| compound | system | functional | remark | result |
|---|---|---|---|---|
| amorphous InGaZnO_x (In/Ga/Zn molar ratio 3/1/1) | O atom (bonded to 4 In; 3.75 Å from the defect) at an O vacancy (charge 0; the missing O was bonded to 2 In and 1 Zn; nearest metals In at 2.0 Å, Zn at 2.1 Å, In at 2.6 Å, In at 2.7 Å and Ga at 3.4 Å) | r2SCAN | such values missed their lab check; a learned potential made the glass; it may ionize in a larger cell | quadrupole coupling C_Q of ¹⁷O -2.67 MHz; field-gradient asymmetry η 0.89 |
| AlF2I* → AlFI* + F* on Al/Rh-terminated RhAl(110) | - | rev-vdW-DF2 | - | Al-F distance in the transition state (breaking bond) 2.99 Å; magnitude of the transition state's imaginary frequency (rigid slab) 83 cm-1; net Bader charge on the adsorbate in the transition state -0.56 e; zero-point correction to the forward barrier -0.02 eV |
| the reaction CNH* → CN* + H* on Al/Ir-terminated IrAl(110) | - | harmonic transition-state theory on optB88-vdW//rev-vdW-DF2 | the same calculation in rev-vdW-DF2 missed its lab check on barriers | log10 of the forward rate constant in s⁻¹ (200 °C) 3.1; log10 of the forward rate constant in s⁻¹ (300 °C) 4.7; log10 of the forward rate constant in s⁻¹ (400 °C) 5.8; log10 of the backward rate constant in s⁻¹ (300 °C, per site at unit coverages) 4.3 |
| (001)-oriented polar orthorhombic Hf0.5Zr0.5O2 (space group Pca2_1) between short-circuited (110)-oriented tungsten electrodes | 8 cation monolayers, no alloy disorder, single-domain state, abrupt contacts to bcc W strained onto the film, P defined relative to centrosymmetric cubic fluorite | PBEsol on r2SCAN+rVV10 geometries | the same calculation in HSE06 missed its lab check | electron barrier (interface that the polarization points away from) 1.38 eV; electron barrier (interface that the polarization points toward) 1.61 eV; hole barrier (interface that the polarization points away from) 2.67 eV; hole barrier (interface that the polarization points toward) 2.44 eV |